DFT results

Compound  Space group  Theory  Bulk modulus [GPa]
TiAuZnGa  Pmmm  PET-OMAD-S (machine-learned potential)  123